- WHf₂SiO₈ in P2, no. 3: MS2 heat of formation -2.9 eV per atom